Q: What does rev-vdW-DF2//r²SCAN+rVV10 give for the reaction [C8H17O3P]H* + RuO4 → [C8H17O3P]ORuO2(OH)* at a full inhibitor layer of octylphosphonic acid (bound by OctPO3H2 + OH* → PC8H18O3* + H2O; 4.1 per nm²), less one molecule per cell, on amorphous SiO<sub>2</sub> with 4.1 OH/nm² (1.45 nm² supercell) (remark: not checked against measurements; an unconfirmed saddle; one patch of a glass that a learned potential made; the reference layer relaxed to a lower form; the slab has a lower form)?
A: The transition-state energy (relative to the separated reactants) is 0.78 eV and the activation barrier (from the adsorbed state) is 1.26 eV.

Q: What does harmonic transition-state theory on r²SCAN+rVV10//rev-vdW-DF2 give for dissociation of adsorbed cyclo[CH(SiH<sub>3</sub>)CHCHCHCH] into adsorbed Cp and adsorbed SiH<sub>3</sub> on Ru/Si-terminated CsCl-type RuSi(110) (remark: the same calculation in rev-vdW-DF2 missed its lab check on barriers; it probably has a faster way to split)?
A: The log10 of the forward rate constant in s⁻¹ (200 °C) is 3.5, the log10 of the forward rate constant in s⁻¹ (300 °C) is 5.4, the log10 of the forward rate constant in s⁻¹ (400 °C) is 6.8, the log10 of the backward rate constant in s⁻¹ (300 °C, per site at unit coverages) is 7.4 and the log10 of the reaction probability per collision from the gas (300 °C) is 0.0.

Task: estimate the rev-vdW-DF2 result for the reaction SiH3OH* → SiH3* + OH* on Mo(111) (remark: this method missed its lab check; it probably has a faster way to split; only an estimate, as no saddle converged).
Answer: activation barrier from the adsorbed reactant 0.13 eV and energy of the transition state relative to the gas-phase reactant -1.69 eV

Task: estimate the scalar-relativistic PBE0 result for an isolated pair of neutral Fe and Kr atoms (lowest electronic state found, head-on collision, by centre-of-mass energy) (remark: not checked against measurements).
Answer: distance of closest approach (at 1 eV) 2.247 Å, distance of closest approach (at 3 eV) 1.908 Å, distance of closest approach (at 10 eV) 1.589 Å, distance of closest approach (at 30 eV) 1.311 Å, distance of closest approach (at 100 eV) 1.028 Å and distance of closest approach (at 300 eV) 0.801 Å

Task: estimate the HSE06 result for O-vacancy defect in a-In-Ga-Zn-O of metal composition In:Ga:Zn = 1:1:4 (atomic) (simulation cell of 156 atoms, sample ID 4) (remark: a learned potential made the glass; not checked against measurements; the highest saddle's energy is only estimated).
Answer: long-range migration barrier from the deepest site (charge +2) 1.62 eV

Task: estimate the HISS + transition-state theory with r²SCAN prefactors result for O-vacancy defect in a-In-Ga-Zn-O of metal composition In:Ga:Zn = 1:1:2 (atomic) (simulation cell of 162 atoms, sample ID 1) (remark: a learned potential made the glass; not checked against measurements; corrected for the glass's own relaxation).
Answer: activation energy of the defect's diffusivity (charge +2, 100 to 400 °C) 1.49 eV and log10 of the diffusivity's Arrhenius prefactor in cm²/s (charge +2, 100 to 400 °C) 0.2

Task: estimate the harmonic transition-state theory on rev-vdW-DF2 result for splitting of chemisorbed SiF<sub>2</sub> into adsorbed SiF and a fluorine adatom on Si-terminated Mo<sub>5</sub>Si<sub>3</sub>(110) (remark: this method missed its lab check on barriers).
Answer: log10 of the forward rate constant in s⁻¹ (200 °C) 2.4, log10 of the forward rate constant in s⁻¹ (300 °C) 4.1, log10 of the forward rate constant in s⁻¹ (400 °C) 5.3, log10 of the backward rate constant in s⁻¹ (300 °C, per site at unit coverages) 8.3 and log10 of the reaction probability per collision from the gas (300 °C) 0.0

Q: What does B2GP-PLYP-D3(BJ)//ωB97X-D3(BJ) give for the gas-phase dissociation InMe(dmae) → In(dmae) + CH3 (dmae: 2-dimethylaminoethoxo) (remark: not checked against measurements)?
A: The bond dissociation energy at 0 K is 0.66 eV.

Task: estimate the r²SCAN ΔSCF result for Cd on the In site in bixbyite indium oxide (Ia-3, #206) (charge -1, on the In site with 6 O at 2.13 to 2.23 Å, atom: In with 6 O at 2.14 to 2.20 Å, 3.4 Å from the defect) (remark: such values missed their lab check, which had only other elements).
Answer: core-level In 3d binding-energy shift (relative to the same site in the perfect crystal) -0.43 eV, core-level In 3d binding-energy shift (relative to the mean over In's sites in the perfect crystal) -0.47 eV, initial-state part of the In 3d shift (relative to the same site in the perfect crystal) -0.43 eV and final-state (screening) part of the In 3d shift (relative to the same site in the perfect crystal) 0.00 eV

Q: What does r²SCAN give for an O vacancy in α-alumina (R-3c, #167) (minimum-energy configuration at every charge state) (remark: the supercell may bias an open shell's anisotropy; not checked against measurements)?
A: The slope of the formation energy with tensile biaxial strain in the (001) plane (charge +1, Fermi level at the valence band top) is 60 meV/%, the slope of the formation energy with tensile strain under uniaxial stress along [100] (charge +1, Fermi level at the valence band top, minimum over orientations) is 9 meV/% and the slope of the formation energy with tensile strain under uniaxial stress along [100] (charge +1, Fermi level at the valence band top, maximum over orientations) is 27 meV/%.

Task: estimate the r²SCAN + a Boltzmann-Landauer line model result for a polycrystalline fluorite CoSi2 interconnect line with a 1 nm nonconducting liner (aspect ratio 2, 295 K, diffuse walls, grain length = line width) (remark: not checked against measurements; some of the line model's inputs missed their lab checks; the comparison may favor copper; the grain boundaries' resistance may not be converged; a grain boundary is taken without spin, though a magnetic state lies lower; the grain boundaries' resistance may depend on the cell).
Answer: ratio of its resistance to that of a Cu line with a 1 nm liner (10 nm wide trench) 4.79, ratio of its resistance to that of a Cu line with a 1 nm liner (20 nm wide trench) 4.80 and ratio of its resistance to that of a Cu line with a 1 nm liner (50 nm wide trench) 4.98

Q: What does HSE06 give for F at an interstitial site in zinc blende gallium arsenide (Δμ<sub>i</sub> = 0 for all elements, relative to the elemental phases) (remark: a lower state may be missing; not checked against measurements)?
A: The formation energy with Fermi level in mid gap is -1.86 eV, the most stable charge with Fermi level in mid gap is -1 e, the formation energy with Fermi level at valence band top (charge +1) is -1.57 eV and the formation energy with Fermi level at valence band top (charge -1) is -1.19 eV.